First-principles data

trigonal SrPb₂S₃ (No. 164) by PBEsol → atomic volume 26 A^3/atom
tetragonal ZnHf (No. 129) by WC → average DOS within approximately ±0.2 eV of the Fermi level 0.685 states/eV per atom, average Fermi velocity 3.442 10⁵ m/s
Ga5P2AsBi2 (C2) by HSE06 → calculated minimum direct band gap 0.576 eV, harmonic average of the effective mass of holes over crystal directions 0.081 m_0
tetragonal ZnAgCaSi₂ (No. 119), +3% biaxial strain in the (001) plane, other dimensions held by OFR2 → calculated bandgap 0.0 eV
cubic Co₂Si (No. 225), -2% biaxial strain in the (001) plane by r2SCAN → magnetic moment 0.3 μB per atom
orthorhombic NiTiGe (No. 62), +2% uniaxial strain along [010] by vdW-DF2 → atomic volume 15 A^3/atom
rhombohedral Sc₂GeSe₄ (No. 166) by HSE06+D3(BJ) (remark: without LO-TO splitting) → highest optical phonon frequency at Γ 316 cm-1
tetragonal PtV (No. 129) by PBEsol → calculated bandgap 0.0 eV
K3F2Br (Immm), +4.5% uniaxial strain along [100] by r2SCAN → strain energy 3.218 meV atom⁻¹, uniaxial stress (tension positive) 0.891 GPa
K2Li2SeTe (P4mm), -2.4% uniaxial strain along [110] by r2SCAN+D3(BJ) → strain energy 2.285 meV atom⁻¹, uniaxial stress (tension positive) -1.180 GPa
trigonal CuPd₂Mg₆ (No. 164) by PET-MAD-S 1.6 (machine-learned potential) → shear modulus (VRH average) 23.98 GPa, isotropic Young's modulus in the Voigt–Reuss–Hill (VRH) scheme 63.70 GPa, C11 116.5 GPa, C12 50.87 GPa, C13 24.96 GPa, C33 123.0 GPa
monoclinic BiAlSe (No. 11), -1.2% uniaxial strain along [010] by r2SCAN+D3(BJ) → distance from selenium to the furthest atom in its first coordination sphere 2.474 Å, avg. transverse strain ε_T 0.354 %
orthorhombic SnTa (No. 65) by r2SCAN+D3(BJ) → atomic volume 23 A^3/atom
monoclinic PdKCsI₂Cl₂ (No. 10) by HSE06 → mean nearest-neighbour (NN) separation for chlorine 2.318 Å, mean nearest-neighbour (NN) separation for iodine 2.633 Å
tetragonal In₃AgSb₂Te₂ (No. 115), +1% biaxial strain in the (001) plane by r2SCAN → strain energy 1.100 meV atom⁻¹, average in-plane normal stress (+ tensile, − compressive) 0.495 GPa
trigonal Cu₂ScLaO₄ (No. 164) by HISS+SOC → calculated bandgap 4.1 eV
monoclinic GaInLi₂Se₂Te₂ (No. 5) by r2SCAN → atomic volume 28 A^3/atom
tetragonal PtTa (No. 129) by HSE12s → average DOS within approximately ±0.2 eV of the Fermi level 0.335 states/eV per atom, average Fermi velocity 6.671 10⁵ m/s
triclinic CrTi₅ (No. 2) by HSE06 → average DOS within approximately ±0.2 eV of the Fermi level 0.628 states/eV per atom
tetragonal Pt₃V₅ (No. 115) by HSE06 (remark: without LO-TO splitting) → highest optical phonon frequency at Γ 326 cm-1
rhombohedral HgMg₇O₈ (No. 166) by r2SCAN → crystal density 5.252 g cm⁻³, average distance from each atom to its closest neighbor 2.122 Å, a 3.009 Å, lattice constant c 60.34 Å, Hg-site bond length averaged over the 6 nearest neighbours 2.426 Å
tetragonal Al₂MgGeN₄ (No. 121) by r2SCAN → C33 255.5 GPa, C44 169.3 GPa, Hill-averaged Poisson ratio 0.258, polycrystalline longitudinal sound velocity 9.298 km/s, transverse wave speed c_T in a polycrystalline solid 5.312 km/s, Debye temperature from elastic constants 789.5 K
orthorhombic SnSiO₄ (No. 65) by r2SCAN → Debye temperature from elastic constants 755.7 K
orthorhombic Sn₂CdPbSe₄ (No. 47) by r2SCAN → formation energy from the elements -0.5 eV/atom
orthorhombic LuSi (No. 63), on the lattice of ScSi by PBEsol → EPC constant λ 0.234, electron MFP at 300 K 10.44 nm
cubic PtAuTiMg (No. 216) by HISS → calculated bandgap 0.0 eV
MgZnO2 (P-4m2) by RPA@r2SCAN → formation energy from the elements -2.3 eV/atom
zinc-blende GaN, +2.4% biaxial strain in the (110) plane, other dimensions held by PBEsol+D3(BJ) → strain energy 18.31 meV atom⁻¹, average in-plane normal stress (+ tensile, − compressive) 10.38 GPa
monoclinic Cu₂AgFrSe₂ (No. 12), +1% biaxial strain in the (010) plane by HSE06 → calculated bandgap 2.6 eV
tetragonal BiAgOSe (No. 129), +3% biaxial strain in the (110) plane, other dimensions held by PBEsol → strain energy 17.86 meV atom⁻¹, average in-plane normal stress (+ tensile, − compressive) 4.756 GPa
rhombohedral Hg₅SSeTe₃ (No. 160) by SOGGA → C44 11.66 GPa, Hill-averaged Poisson ratio 0.370, polycrystalline longitudinal sound velocity 2.854 km/s, transverse wave speed c_T in a polycrystalline solid 1.296 km/s, Debye temperature from elastic constants 138.2 K
Sc7Ti (P-6m2) by r2SCAN-L → calculated bandgap 0.0 eV